Crystal & Space group & System & Functional & Result \\
\hline
B$_2$PSb & R3m & +2% strain applied along the [11$\bar{2}$0] axis & SevenNet-l3i5+D3(BJ) (machine-learned potential) & mean atomic volume 14.4 Å³ per atom \\
Sr$_2$Y$_3$ScO$_8$ & Pmn2$_1$ & - & r²SCAN & ΔE$_f$ -3.63 eV/atom \\